Computed values

| Formula | Space group | System | Functional | Average volume per atom [Å3/atom] |
|---|---|---|---|---|
| Hg₂Cd₂BeSe₅ | I4̄m2 | - | DFT (LDA) | 25.2 |
| CuCrTe₄ | P2/m | +1.5% biaxial strain in the (100) plane | hybrid DFT (HSE06) | 27.6 |
| Y3GaN | Pm-3m | - | rev-vdW-DF2 | 21.0 |
| Zn₃Mg₂S₄Te | R3m | +1.5% biaxial strain in the (0001) plane | DFT (r2SCAN) | 23.1 |
| GaAlIn₂P₃As | Cm | -0.5% biaxial strain in the (010) plane | GFN1-xTB (tight binding) | 23.8 |
| AlInCu₂S₄ | I4̄2m | - | r2SCAN+rVV10 | 19.5 |
| In₆GaP₂As₅ | R3m | - | DFT (PBEsol) | 26.6 |
| Ta4Cr3 | P6/mmm | +3.6% uniaxial strain along [0001] | HISS+SOC | 15.5 |
| Pt₃W | P6₃/mmc | - | r2SCAN+rVV10 | 15.1 |
| CaMgO₂ | R3̄m | -2.4% biaxial strain in the (0001) plane | DFT (PBEsol) | 11.0 |
| Sc2GeN | P63/mmc | - | hybrid DFT (HSE06) | 15.2 |
| Ag₃PSe₄ | Pmn2₁ | - | PET-MAD-S 1.6 (machine-learned potential) | 24.3 |